Computed values

bare Ta(110), surface Ta atom (bonded to H and 10 Ta; level with the adsorbate-free surface's top heavy atom; one of 2 alike) beside reacted AlMe2(OiPr) (split into C5H12AlO (on Ta) and H (on Ta)), coverage 0.81 per nm² by RPBE ΔSCF on r2SCAN+rVV10 geometries (remark: its lab check passed, but had no case like this; other products may be lower) → Ta 4f7/2 core-level binding energy relative to EF (calibrated against one experimental peak) 21.86 eV, ΔEB(Ta 4f7/2) relative to the substrate line 0.29 eV